antiperovskite Ca3BiN [Pm-3m], (110) surface / r2SCAN / surface energy per unit area: 0.99 J/m2
ZnY₃N(001) surface [Pnma, orthorhombic] / r2SCAN / surface energy per unit area: 1.38 J/m2
As2S5 [Fdd2], (111) surface / r2SCAN+rVV10 (remark: may be polar) / surface energy per unit area: 0.27 J/m2
ordered PbSe₀.₇₅S₀.₂₅(110) surface [P4/mmm, tetragonal] / r2SCAN+rVV10 / surface energy per unit area: 0.34 J/m2
SiAsSe(100) surface [C2/m, monoclinic] / r2SCAN+rVV10 / surface energy per unit area: 0.16 J/m2
Al₁₂Fe₇(11̄0) surface [P1̄, triclinic] / PBEsol / surface energy per unit area: 2.09 J/m2
Zn₂GdBaGe₂(0001) surface [P6₃/mmc, hexagonal] / r2SCAN / surface energy per unit area: 0.90 J/m2
sodalite-type Al₆Sr₄O₁₂S(321) surface / r2SCAN (remark: may be polar) / surface energy per unit area: 1.34 J/m2
Mo₅Nb(133) surface [Cmmm, orthorhombic] / r2SCAN / surface energy per unit area: 3.07 J/m2
ordered HgTe₀.₂₅S₀.₇₅(110) surface [Pmn2₁, orthorhombic] / r2SCAN+rVV10 / surface energy per unit area: 0.27 J/m2
PbLiF₅(010) surface [C2/c, monoclinic] / r2SCAN / surface energy per unit area: 0.23 J/m2
C₁₈S₂F₁₀(100) surface [P1̄, triclinic] / r2SCAN+D4 / surface energy per unit area: 0.12 J/m2
Al₄RhLi₃(100) surface [I4/mmm, tetragonal] / r2SCAN / surface energy per unit area: 1.04 J/m2
zircon VScO₄(101) surface / r2SCAN / surface energy per unit area: 0.83 J/m2
BeCoRe(031) surface [Imma, orthorhombic] / r2SCAN / surface energy per unit area: 3.16 J/m2
GaCoFe₄(101) surface [P4/mmm, tetragonal] / r2SCAN / surface energy per unit area: 2.16 J/m2